First-principles data

formula & symmetry & case & method & remark & result \\
\hline
zircon-type hafnium silicate & - & B_Si-P_Si associate, charge 0, atom: P with 4 O at 1.54 Å, part of the defect & r2SCAN & - & Bader charge of P (ground state) 3.75 e \\
RhAl & Pm-3m & P migration by the interstitial mechanism, at the highest saddle for diffusion in three dimensions, P next to 3 Al and 2 Rh, host Al displaced off the lattice sites & r2SCAN & - & Bader charge of P -1.17 e; Bader volume of P 15.6 Å³ \\
OsAl & Pm-3m & phosphorus trapped by the aluminum vacancy, P next to 8 Os and 6 Al & r2SCAN & - & Bader charge of P -0.10 e; Bader volume of P 11.6 Å³ \\
clean W(110) surface & - & P atom (in C4H10O2P; bonded to 2 O and C, and to W of the surface) of reacted BuPO3H2 (split into C4H10O2P (on W) and OH (on W)), coverage 0.67 per nm² & r2SCAN on r2SCAN+rVV10 geometries & other products may be lower & Bader charge of P (ground state) 1.91 e; Bader charge of P (with the core hole, counting its charge) 1.19 e; adsorbate's gain of Bader electrons with the core hole (which overstates the charge transfer) 0.84 \\